Simulation summary

When a (10-10)-oriented surface of Ce3TiSb5 (space group No. 193) (Ce-terminated, with Sb beneath) is calculated with r²SCAN+rVV10, the work function is 3.35 eV.
When a (01-1)-oriented surface of Ta3S5 (space group No. 1) (terminated by 5 S, with 5 Ta, 5 S and Ta beneath) is calculated with r2SCAN, the work function is 5.94 eV.
We ran r2SCAN on the (100) surface of Heusler Pd2MnGe (space group Fm-3m) (ending in MnGe over 2 Pd) and found that its work function is 3.86 eV.
When a (001)-oriented surface of Y6PtSe2S3 (space group No. 12) (Y-terminated, with Se beneath) is calculated with r2SCAN, the work function is 3.42 eV.
We ran r2SCAN on a (100)-oriented surface of SrMgSi2 (space group No. 62) (terminated by Sr (out of SrMg), with Si beneath) and found that its work function is 2.98 eV.
We ran r2SCAN on a (110)-oriented surface of La4Os6O19 (space group No. 197) (O-terminated, with LaO3 beneath) and found that its work function is 4.60 eV.
When a (112)-oriented surface of CaGa4 (space group No. 139) (Ga-terminated, with CaGa2 beneath) is calculated with r2SCAN, the work function is 3.94 eV.
We ran r2SCAN on a (001)-oriented surface of HfTaN (space group No. 129) (N-terminated, with Hf beneath) and found that its work function is 2.96 eV.